Calculated properties

| formula | space group | functional | V/N [A^3/atom] |
|---|---|---|---|
| Mg4ZnSe5 | #36 | r2SCAN+rVV10 | 25.3 |